DFT results

CsYZnTe3 (space group Cmcm) by PET-MAD-S 1.6 (machine-learned potential) => VRH shear modulus G 13.36 GPa, VRH-averaged elastic modulus E 32.98 GPa, Poisson's ratio (Hill) 0.234, longitudinal wave velocity of the polycrystalline aggregate 2.755 km/s, transverse acoustic velocity vT in polycrystalline form 1.624 km/s, Debye temperature from elastic wave velocities 161.4 K
Cs2CdF4 (space group I4/mmm) by PBE+D3(BJ) => VRH shear modulus G 14.22 GPa, VRH-averaged elastic modulus E 38.03 GPa, elastic stiffness coefficient c11 74.16 GPa, elastic stiffness coefficient c12 19.72 GPa, elastic stiffness coefficient c13 24.16 GPa, elastic stiffness coefficient c33 66.84 GPa
Ge9Sn2Si (space group Cm) by PET-OMAD-S (machine-learned potential) => VRH shear modulus G 33.19 GPa, VRH-averaged elastic modulus E 83.85 GPa, highest zone-center phonon frequency of the computed cell 367.8 1/cm, formation energy referenced to the Cm phases of Ge3Si and Ge3Sn 5.144 meV/atom, Poisson's ratio (Hill) 0.263, Vickers hardness predicted by an empirical model 5.011 GPa
ordered Mg0.5Zn0.5O (space group Cmmm) by DFT (LDA) => VRH shear modulus G 28.80 GPa, VRH-averaged elastic modulus E 80.44 GPa
B2 ScAl (space group Pm-3m) by PET-OMat-S (machine-learned potential) => VRH shear modulus G 39.23 GPa, VRH-averaged elastic modulus E 100.5 GPa, elastic stiffness coefficient c11 89.19 GPa, elastic stiffness coefficient c12 70.32 GPa, elastic stiffness coefficient c44 90.49 GPa, Poisson's ratio (Hill) 0.281
KRbMn2F6 (space group Fm-3m) by PET-OMat-S+D3(BJ) (machine-learned potential) (remark: not the ground state) => VRH shear modulus G 30.04 GPa, VRH-averaged elastic modulus E 77.67 GPa, highest zone-center phonon frequency of the computed cell 490.9 1/cm, formation energy referenced to the Pm-3m phases of RbMnF3 and KMnF3 0.769 meV/atom, Poisson's ratio (Hill) 0.293, longitudinal wave velocity of the polycrystalline aggregate 5.234 km/s
HfZr2TiSi4 (space group Pm) by PET-OMAD-S (machine-learned potential) => VRH shear modulus G 91.30 GPa, VRH-averaged elastic modulus E 225.3 GPa, Poisson's ratio (Hill) 0.234
Ti2TaNbRu4 (space group P4/mmm) by PET-MAD-S 1.6 (machine-learned potential) => VRH shear modulus G 81.87 GPa, VRH-averaged elastic modulus E 210.5 GPa, elastic stiffness coefficient c11 273.3 GPa, elastic stiffness coefficient c12 105.8 GPa, elastic stiffness coefficient c13 111.6 GPa, elastic stiffness coefficient c33 266.9 GPa